Computed values

According to DFT (r2SCAN), O segregated at the Σ9 (114)[1-10] symmetric tilt grain boundary in bcc W (most stable site, one solute atom per 0.85 nm²) has a d<sub>min</sub>(O-W) at the O solute of 2.07 Å, a Bader charge on the O solute atom of -1.28 e and an O solute Voronoi volume of 12.2 Å3.